First-principles data

tetragonal radium magnesium fluoride Ra₂MgF₆ [I4/mmm, No. 139] by PET-MAD-S 1.6 (machine-learned potential) → minimum optical phonon frequency ω_min at the Γ point (imaginary modes negative) 54.97 1/cm
BaSrCu2Ga2 [P-3m1] by r2SCAN+SOC → formation enthalpy -0.25 eV atom⁻¹
orthorhombic intermetallic MnPt₅ [Cmmm, No. 65] by HSE03 → cell volume per atom 15.1 A^3/atom
KCdSbBr6 [P312] by DFT-LDA → cell volume per atom 32.7 A^3/atom
Al3NAs2 [P3m1] by r2SCAN meta-GGA → cell volume per atom 18.3 A^3/atom
rhombohedral CsClF₆ [R3̄, No. 148], (0001) plane strained biaxially by +1.6% by DFT-LDA → calculated minimum direct band gap 3.465 eV
Cu4Zn2Sn2Se7S [P1], at 3 GPa by HSE06 hybrid DFT → calculated minimum direct band gap 0.863 eV
tetragonal intermetallic CaPtAl [P4/nmm, No. 129] by PET-MAD-S 1.6 (machine-learned potential) → elastic stiffness constant C44 34.78 GPa, νH 0.318, longitudinal wave velocity of the polycrystalline aggregate 3.922 km s⁻¹, speed of sound (shear waves, polycrystal) 2.025 km s⁻¹, Debye temperature from elastic wave velocities 244.2 K